Task: estimate the HSE06 ΔSCF on r²SCAN+rVV10 geometries result for a surface Hf atom (bonded to 5 O, and to O and F of the adsorbate; 1.2 Å below the adsorbate-free surface's top heavy atom) beside reacted hexafluoroacetylacetone (enol) (split into C5HF6O2 (on Hf and O) and H (on O)) on bare monoclinic HfO2(001) (coverage 0.95 per nm²) (remark: its lab check passed, but had no case like this; the surface is metastable, as it has a lower form; other products may be lower; less sure for a transition metal in a compound).
Answer: Hf 4f7/2 binding energy shift relative to the substrate peak 0.08 eV

Task: estimate the PBEsol ΔSCF on r²SCAN+rVV10 geometries result for a Hf atom (in a molecule with no bond to the surface; bonded to 4 O) of intact adsorbed Hf(OMe)4 on (101) face of alpha-cristobalite SiO₂ with 2.4 O-bound trimethylsilyl groups and 2.4 OH groups per square nanometre (coverage 0.61 per nm²) (remark: not checked against measurements; one of several forms of this termination; less sure for a transition metal in a compound).
Answer: core-level Hf 4f7/2 binding-energy shift relative to Hf bonded to 4 O in gaseous Hf(OMe)4 -0.40 eV

Task: estimate the r²SCAN ΔSCF on r²SCAN+rVV10 geometries result for a Hf atom (in C9H24HfN3; bonded to 3 N, and to 2 O of the surface) of reacted Hf(NEtMe)4 (split into C9H24HfN3 (on Mo and O) and C3H8N (on Mo)) on O-covered Mo(110) (0.50 ML, threefold sites, 2×1) (coverage 0.55 per nm²) (remark: not checked against measurements; other products may be lower; less sure for a transition metal in a compound).
Answer: core-level Hf 4f7/2 binding-energy shift (relative to Hf bonded to 4 N in gaseous Hf(NEtMe)4, after adding the adsorbate-free surface's work function) 0.57 eV, initial-state part of the Hf 4f7/2 shift (relative to Hf bonded to 4 N in gaseous Hf(NEtMe)4, after adding the adsorbate-free surface's work function) 2.35 eV and final-state (screening) part of the Hf 4f7/2 shift (relative to Hf bonded to 4 N in gaseous Hf(NEtMe)4, after adding the adsorbate-free surface's work function) -1.78 eV